CsCd4P2As (P4/mmm)
functional: PBEsol
wavenumber of the lowest-lying optical phonon at the Brillouin zone centre (negative if imaginary): 36.86 cm^-1

ordered Hf0.5Ti1.5CN (Pmmm)
functional: PET-MAD-S 1.6 (machine-learned potential)
wavenumber of the lowest-lying optical phonon at the Brillouin zone centre (negative if imaginary): 154.5 cm^-1

CsGaPH (P3m1)
functional: PET-MAD-S 1.6 (machine-learned potential)
wavenumber of the lowest-lying optical phonon at the Brillouin zone centre (negative if imaginary): 71.67 cm^-1

Zn2Ga2O5 (R3m), +3% biaxial (10-10) strain at constant perpendicular cell length
functional: MACE-MPA-0 (machine-learned potential)
wavenumber of the lowest-lying optical phonon at the Brillouin zone centre (negative if imaginary): 48.91 cm^-1

hafnium disilicide (P6222)
functional: PBEsol
wavenumber of the lowest-lying optical phonon at the Brillouin zone centre (negative if imaginary): 99.61 cm^-1

ZrTe2S6 (C2/m), (001) in-plane biaxial strain of -2%
functional: rVV10
wavenumber of the lowest-lying optical phonon at the Brillouin zone centre (negative if imaginary): 27.24 cm^-1

ordered MgS0.25Se0.5Te0.25 (C2/m)
functional: PET-OMAD-S (machine-learned potential)
wavenumber of the lowest-lying optical phonon at the Brillouin zone centre (negative if imaginary): 77.84 cm^-1

BaLa2Cd (P4mm)
functional: HSE06
wavenumber of the lowest-lying optical phonon at the Brillouin zone centre (negative if imaginary): 52.12 cm^-1

BAlAs2 (Pmm2), +3% biaxial (001) strain at constant perpendicular cell length
functional: r2SCAN
wavenumber of the lowest-lying optical phonon at the Brillouin zone centre (negative if imaginary): 85.46 cm^-1

AgCa2Br5 (C2/c)
functional: PET-OMat-S (machine-learned potential)
wavenumber of the lowest-lying optical phonon at the Brillouin zone centre (negative if imaginary): -40.74 cm^-1

BiTeS (C2/m)
functional: PBEsol
wavenumber of the lowest-lying optical phonon at the Brillouin zone centre (negative if imaginary): 27.71 cm^-1

Mg3Zn3Se4Te2 (P3m1)
functional: r2SCAN
wavenumber of the lowest-lying optical phonon at the Brillouin zone centre (negative if imaginary): 24.72 cm^-1

MgAg2SiTe4 (I-42m), (100) in-plane biaxial strain of -2%
functional: SG4
wavenumber of the lowest-lying optical phonon at the Brillouin zone centre (negative if imaginary): 14.29 cm^-1

Rb3O4F (I4/mmm)
functional: r2SCAN
wavenumber of the lowest-lying optical phonon at the Brillouin zone centre (negative if imaginary): 30.26 cm^-1

MgY4Se7 (Cm), +2% uniaxial strain along [010]
functional: PBEsol
wavenumber of the lowest-lying optical phonon at the Brillouin zone centre (negative if imaginary): 43.04 cm^-1

AgIrS2 (R3m)
functional: r2SCAN
wavenumber of the lowest-lying optical phonon at the Brillouin zone centre (negative if imaginary): 20.42 cm^-1